subsurface H interstitial in Si-terminated h-MoSi2(10-11), 1.4 H atoms/nm², lowest-energy site within 2.15 Å below the surface
functional: rev-vdW-DF2
largest shift in a host atom's position: 1.18 Å
host-lattice strain energy: 0.60 eV